{"formula": "bond scission in a free Se(OH)2 molecule to form Se(OH) and OH", "xc": "ωB97M-V//ωB97X-D3(BJ)", "remark": "not checked against measurements", "BDE at 0 K [eV]": 2.84}
{"formula": "calcium fluoride (CaF2)", "sg": "Fm-3m", "case": "Ru(i), under the most favourable growth conditions for the dopant, Δμ_Ru = 0 eV relative to the elemental phase", "xc": "r2SCAN with HSE06 band edges", "remark": "a lower state may be missing; not checked against measurements", "formation energy (charge +1, Fermi level at VBM) [eV]": 0.51, "formation energy (charge 0, Fermi level at VBM) [eV]": 7.85, "formation energy (charge -1, Fermi level at VBM) [eV]": 15.97, "formation energy (charge -2, Fermi level at VBM) [eV]": 23.90, "formation energy with the Fermi level at midgap [eV]": 5.24}
{"formula": "NH2 elimination from gaseous MgF(NH2)⁺ yielding MgF⁺", "xc": "ωB97M-V//ωB97X-D3(BJ)", "remark": "not checked against measurements", "dissociation energy at 0 K [eV]": 2.36}
{"formula": "star-C4 adsorbed on Rh(211)", "case": "star-C4: three bare carbon atoms around a fourth", "xc": "rev-vdW-DF2", "Bader net charge Q_ads [e]": -0.98, "adsorption-induced work function change at a coverage of one adsorbate per 1.07 nm² [eV]": 0.13, "top harmonic vibrational frequency of the adsorbed species [cm^-1]": 1128}